Calculated properties

crystal; case; method; remark; ²H C_Q [MHz]; asymmetry parameter of the nuclear quadrupole interaction
amorphous In-Zn oxide (In:Zn = 1:1); "H atom (neighbours In at 1.88 Å (which has 4 O), In at 1.98 Å (5 O); nearest O at 2.46 and 2.53 Å) at interstitial H (charge -1; as H on metal; nearest metals In at 1.9 Å, In at 2.0 Å, In at 2.6 Å, In at 3.2 Å and In at 3.5 Å)"; r2SCAN; "such values missed their lab check, which had only other elements; a learned potential made the glass; usually not the lowest form at this charge"; 0.036; 0.59
amorphous In-Ga-Zn oxide (In:Ga:Zn = 1:4:1); "H atom (neighbours Ga at 1.58 Å (which has 3 O), In at 2.41 Å (5 O); nearest O at 2.76 and 2.78 Å) at an O vacancy holding one H (charge +1; as H on metal; the missing O was bonded to 1 In, 2 Ga and 1 Zn; nearest metals Ga at 1.8 Å, In at 2.3 Å, Ga at 2.8 Å, Zn at 2.9 Å and Zn at 3.2 Å)"; LAK on r2SCAN geometries; "such values missed their lab check, which had only other elements; a learned potential made the glass"; 0.071; 0.16